Calculated properties

r2SCAN predicts that the (112̄0) face of ordered AlP₀.₇₅As₀.₂₅ (P3m1, No. 156) (7.8 Å slab) has a valence band maximum below the vacuum level of 5.99 eV.

LDA gives the (100) face of cadmium tin oxide (Cd₂SnO₄) (C2/m, No. 12) (10.0 Å slab) a valence band maximum below the vacuum level of 6.94 eV.